Simulation summary

| Crystal | Space group | Functional | Bulk modulus [GPa] |
|---|---|---|---|
| Ba2P7Br | No. 11 | r2SCAN+rVV10 | 35 |
| WLuN2 | No. 62 | r2SCAN+rVV10 | 270 |
| Al2MnCr3 | No. 123 | r2SCAN | 94 |
| double perovskite ReBa2NaO6 | - | r2SCAN | 94 |
| ZrCu2Tl2Te4 | No. 12 | r2SCAN+rVV10 | 40 |
| VAlO4 | No. 63 | r2SCAN | 122 |
| RhZrGe | No. 62 | r2SCAN | 178 |
| Lu2NS | No. 194 | r2SCAN | 139 |
| Ge2TeS | No. 166 | r2SCAN | 59 |
| Li2HgSnTe4 | I-42m | r2SCAN+rVV10 | 29 |
| Ta6Mg3O11 | No. 164 | r2SCAN+rVV10 | 209 |
| Nd2KS3 | No. 194 | r2SCAN | 53 |
| Ca2ZrO4 | P4122 | r2SCAN | 119 |
| wurtzite-derived Mg2SbN3 | No. 36 | r2SCAN+rVV10 | 127 |
| arsenopyrite-type RuSbS | - | r2SCAN+rVV10 | 148 |
| Cu2MgSiSe4 | I-42m | r2SCAN | 67 |
| ZnCN2 | No. 122 | r2SCAN+rVV10 | 81 |
| In2Zn3Te6 | No. 5 | r2SCAN+U | 34 |
| SnPd2K2 | No. 164 | r2SCAN+rVV10 | 16 |
| Zr2AsS | No. 160 | r2SCAN | 129 |
| AlZnSr2 | No. 38 | r2SCAN | 29 |
| La2NF | R-3m | r2SCAN | 91 |
| TiZr2N2 | No. 12 | r2SCAN | 203 |
| AsN9 | No. 14 | r2SCAN | 8 |
| ZnLaPO | No. 129 | r2SCAN | 80 |
| SnAgTb | No. 186 | r2SCAN | 79 |
| InZnAg3 | No. 198 | r2SCAN | 89 |
| Ga2Nb3TaC2 | No. 156 | r2SCAN | 193 |
| RhFeS4 | No. 14 | r2SCAN | 135 |
| Ga8Os3Lu3Sb | No. 221 | r2SCAN | 138 |
| Ni2LaSi2 | No. 129 | r2SCAN | 129 |
| W2ScCsO8 | No. 164 | r2SCAN | 29 |